single Ir adatom on Cu(100) with both in-plane lattice constants reduced by 3% | r²SCAN+rVV10 | nearest-neighbour distance to Cu at the saddle point for the most facile hop: 2.30 Å | transition-state height above the clean surface's topmost atom, for the lowest-barrier hop: 1.73 Å | Bader charge at the transition state for the most favourable hop: -0.40 e | abs(μ$_{spin}$) on the adatom (Hirshfeld, easiest-hop saddle): 1.21 μ_B